Calculated properties

monoclinic ordered CaSe$_{0.75}$S$_{0.25}$ (P2/c)
functional: r2SCAN+rVV10
mean Bader basin volume (Ca): 13.6 Å³
mean Bader basin volume (Se): 37.2 Å³
mean Bader basin volume (S): 34.1 Å³

tetragonal Rb$_{2}$AgPuCl$_{6}$ (I4/m)
functional: r2SCAN+U
formation energy: -2.03 eV/atom